## lanthanum zinc vanadium oxide (La₂ZnVO₆) (space group R3̄, #148)
DFT-HSE06 results
calculated energy of the lowest unoccupied state relative to the highest occupied state: 2.770 eV
maximum local spin moment: 0.835 μ_B

## Mg-Rh-Pt compound Mg₃RhPt₂ (space group P3̄m1, #164)
DFT (LDA) results
mean density of states in a window of roughly ±0.4 eV centred on E_F: 0.247 states/eV per atom

## Hf-Fe-Pd compound HfFe₄Pd (space group F4̄3m, #216), neutral Pd antisite on the Hf site, 24-atom supercell
r²SCAN+rVV10 results
mean density of states in a window of roughly ±0.4 eV centred on E_F: 0.676 states/eV per atom
spin polarisation in the vicinity of the Fermi level: -53.78 %
total spin magnetic moment of the cell: 41.3 μ_B
maximum local spin moment: 2.764 μ_B

## Mg-Ni-Cu compound Mg₄Ni₃Cu (space group C2/m, #12)
HSE12 results
mean density of states in a window of roughly ±0.4 eV centred on E_F: 0.356 states/eV per atom

## CsCl-type ScCo(110) slab, film thickness 13.0 Å
DFT-r2SCAN results
maximum local spin moment: 1.410 μ_B

## Ge₂Si (space group C222₁, #20)
DFT-PBEsol results
calculated max. energy gap near E_F: 0.686 eV
calculated energy of the lowest unoccupied state relative to the highest occupied state: 0.686 eV

## Ba2CaAg2S4 (space group C2/m), (010) surface, 8.1 Å film
HSE12 results
calculated E_g^dir: 2.169 eV

## Cr-Fe-Pd compound CrFe₂Pd₈ (space group C2/m, #12)
DFT-HSE06 results
remark: not the ground state
net magnetization: 1.16 μB per atom

## SrCuSF(100) slab (space group P4/nmm, #129), film thickness 17.5 Å
DFT-HSE06 results
⟨d_NN⟩: 2.377 Å
film thickness (nucleus to nucleus): 16.46 Å
shortest nearest-neighbor distance: 2.238 Å

## Mg₆Cd₁₅SbTe₂₀ (space group Cm, #8)
DFT-HSE06 results
remark: doubtful
calculated max. energy gap near E_F: 1.473 eV
maximum local spin moment: 0.000 μ_B

## Sc2ZrAlC (space group P4/mmm)
PET-OMAD-S (machine-learned potential) results
G_VRH: 86.40 GPa
Young's modulus (Voigt–Reuss–Hill average): 205.1 GPa
elastic stiffness constant C11: 230.4 GPa
elastic stiffness constant C12: 42.45 GPa
elastic stiffness constant C13: 40.95 GPa
elastic stiffness constant C33: 276.3 GPa

## ZrS, (100) film, about 9 Å thick, with Te for the outermost S
TM results
mean density of states in a window of roughly ±0.2 eV centred on E_F: 0.766 states/eV per atom

## palladium nickel aluminum phosphide (PdNi₄AlP) (space group P4/mmm, #123), substitutional Cu on the Pd site, 1 out of 4
SOGGA results
mean density of states in a window of roughly ±0.4 eV centred on E_F: 0.332 states/eV per atom

## ordered Ga₀.₅In₀.₅As(110) slab (space group Pmc2₁, #26), film thickness 7.2 Å
sX-LDA results
ionization energy: 5.46 eV

## Pt-Ag compound Pt₂Ag₃ (space group R3̄m, #166), substitutional Cd on the Ag site (next to 6 Ag and 6 Pt), 1 out of 21
BEEF-vdW results
remark: doubtful: it includes the strain energy of another functional's geometry
substitution energy: -0.49 eV

## magnesium vanadium iodide (Mg₂VI₆) (space group P3̄1m, #162), two-dimensional crystal, thickness of 2 layers
HSE06+D3 results
cleavage energy E_cl: 0.15 J m-2